DFT results

| Compound | Space group | Case | Method | Result |
|---|---|---|---|---|
| In₃AlAs₄ | P4̄3m | N_As center, alloy with ordered site occupancies | DD-RSH-CAM | minimum N–Al interatomic distance in charge state 0 1.92 Å; off-center distance of the N dopant, charge state 0 0.06 Å |
| zinc-blende aluminum antimonide | - | Nᵢ center | r2SCAN+rVV10 | minimum N–Al interatomic distance in charge state 0 1.80 Å; minimum N–Al interatomic distance in charge state -1 1.78 Å; minimum N–Al interatomic distance in charge state -3 1.91 Å |